DFT-r2SCAN gives NdCo2B2 [No. 139] an interband ε2 (3 eV) of 8.5 and an interband ε2 (5 eV) of 7.2. DFT-r2SCAN predicts that MgRhSn [No. 129] has an interband ε2 (0.5 eV) of 28, an interband ε2 (0.75 eV) of 19, an interband ε2 (1 eV) of 21, an interband ε2 (1.25 eV) of 21, an interband ε2 (1.5 eV) of 19 and an interband ε2 (2 eV) of 18.